Computed values

Compound & Symmetry & Case & lab value & Method & Result \\
\hline
zinc-blende BeTe & - & under uniaxial strain of -2% in the [111] direction & unstrained BeTe (sphalerite, F-43m): a = 5.626 Å (298 K); unstrained BeTe (zincblende, F-43m): density = 5.1 g/cm³ & GGA-PBEsol & length of lattice vector a 5.584 angstrom; theoretical density 5.213 g/cc; mean NN distance 2.401 angstrom; shortest Te–X distance (X in the first shell) 2.401 angstrom; distance from tellurium to the furthest atom in its first coordination sphere 2.424 angstrom; mean transverse normal strain 0.369 % \\
wurtzite CdSe & - & - & a = 4.3, c = 7.002 Å (wurtzite), density = 5.67 g/cm³ (hexagonal) & GGA-PBEsol & length of lattice vector a 4.308 angstrom; lattice constant c 7.031 angstrom; theoretical density 5.625 g/cc; mean NN distance 2.636 angstrom; shortest Se–X distance (X in the first shell) 2.636 angstrom; distance from selenium to the furthest atom in its first coordination sphere 2.641 angstrom \\
cubic SrF2 & Fm-3m & at 15 GPa & SrF2 (cubic, Fm-3m) at ambient pressure: a = 5.792 Å; SrF2 (fluorite, Fm-3m) at ambient pressure: density = 4.24 g/cm³ & GGA-PBEsol & length of lattice vector a 5.478 angstrom; theoretical density 5.074 g/cc; mean NN distance 2.372 angstrom; shortest F–X distance (X in the first shell) 2.372 angstrom; distance from fluorine to the furthest atom in its first coordination sphere 2.372 angstrom; volumetric strain -13.55 % \\
wurtzite BP & - & - & BP (cubic, F-43m): density = 2.97 g/cm³ (theoretical density) & GGA-PBEsol & length of lattice vector a 3.180 angstrom; lattice constant c 5.275 angstrom; theoretical density 3.004 g/cc; mean NN distance 1.952 angstrom; mean nearest-neighbour (NN) distance of phosphorus for a coordination number of 4 1.958 angstrom \\